First-principles data

IrNi3Au6Al2 (P3m1) by LDA -> D(E) averaged from about 0.4 eV below to about 0.4 eV above E$_{F}$ 0.671 states/eV per atom
AgGaTe$_{2}$ (silver gallium telluride) (Amm2, orthorhombic), -2.4% uniaxial strain along [010] by GGA-PBEsol -> D(E) averaged from about 0.4 eV below to about 0.4 eV above E$_{F}$ 0.260 states/eV per atom, strain energy E$_{s}$ 1.796 meV per atom, stress along the uniaxial loading direction (positive for tension) -0.814 GPa
InB$_{7}$P$_{6}$As$_{2}$ (P3m1, trigonal), +1.6% biaxial strain in the (0001) plane by LDA -> D(E) averaged from about 0.4 eV below to about 0.4 eV above E$_{F}$ 0.123 states/eV per atom
Ir$_{9}$CrV$_{2}$ (P4/mmm, tetragonal) by optB88-vdW -> D(E) averaged from about 0.4 eV below to about 0.4 eV above E$_{F}$ 0.756 states/eV per atom, near-E$_{F}$ spin polarization 24.45 %, largest atomic spin magnetic moment 1.733 μ_B
Zn$_{5}$Ag (I4/mcm, tetragonal) by r²SCAN -> D(E) averaged from about 0.4 eV below to about 0.4 eV above E$_{F}$ 0.259 states/eV per atom
Fe3GaC2 (P63/mmc) by GGA-PBEsol -> D(E) averaged from about 0.4 eV below to about 0.4 eV above E$_{F}$ 0.695 states/eV per atom, near-E$_{F}$ spin polarization -31.25 %, VRH shear modulus G 80.45 GPa, Young's modulus (Voigt–Reuss–Hill average) 214.6 GPa, elastic stiffness coefficient c$_{11}$ 332.4 GPa, elastic stiffness coefficient c$_{12}$ 175.0 GPa
Ti$_{3}$O (R32, rhombohedral), at 4 GPa by GGA-PBEsol -> D(E) averaged from about 0.4 eV below to about 0.4 eV above E$_{F}$ 0.705 states/eV per atom
ordered Sn$_{1.5}$Si$_{2.5}$GeC$_{3}$ (P3m1, trigonal) by r²SCAN -> D(E) averaged from about 0.4 eV below to about 0.4 eV above E$_{F}$ 0.119 states/eV per atom
CoScBC (Pm, monoclinic), Pm order with 100% unlike pairs by GGA-PBEsol -> D(E) averaged from about 0.4 eV below to about 0.4 eV above E$_{F}$ 0.633 states/eV per atom, energy relative to the Pmm2 ordering -39.50 meV per atom
Mo$_{3}$TiSe$_{2}$Te$_{6}$ (P3m1, trigonal), -1% biaxial strain in the (0001) plane by r2SCAN+rVV10 -> D(E) averaged from about 0.4 eV below to about 0.4 eV above E$_{F}$ 0.260 states/eV per atom, strain energy E$_{s}$ 2.742 meV per atom, half-trace of the in-plane stress tensor (compression negative) -1.617 GPa
Cr2TiNbN4 (P2/m), spins parallel by WC -> D(E) averaged from about 0.4 eV below to about 0.4 eV above E$_{F}$ 0.431 states/eV per atom, near-E$_{F}$ spin polarization -13.73 %, largest atomic spin magnetic moment 1.992 μ_B
AlCr$_{2}$Ta$_{2}$C$_{3}$ (P6$_{3}$/mmc, hexagonal), +0.5% biaxial strain in the (0001) plane by MGGAC -> D(E) averaged from about 0.4 eV below to about 0.4 eV above E$_{F}$ 0.228 states/eV per atom, near-E$_{F}$ spin polarization -12.56 %, largest atomic spin magnetic moment 1.912 μ_B
Nb15V (Cmmm), +6.75% shear strain between [001] and [100] by TASK -> D(E) averaged from about 0.4 eV below to about 0.4 eV above E$_{F}$ 1.272 states/eV per atom
LaRh2Si2 (I4/mmm), on the lattice of URh2Si2 by PBEsol+SOC -> D(E) averaged from about 0.4 eV below to about 0.4 eV above E$_{F}$ 0.489 states/eV per atom
C₁₂H₁₂Cl₄AgN₂ (P1̄), lattice fixed to that of C₁₂H₁₂Cl₄CuN₂ by rVV10 (remark: doubtful: a missing or small moment may come from starting with too little spin, or none) -> D(E) averaged from about 0.4 eV below to about 0.4 eV above E$_{F}$ 0.084 states/eV per atom
MnNi2Zn (R-3m) by r²SCAN (remark: not the ground state) -> D(E) averaged from about 0.4 eV below to about 0.4 eV above E$_{F}$ 0.538 states/eV per atom, largest atomic spin magnetic moment 3.800 μ_B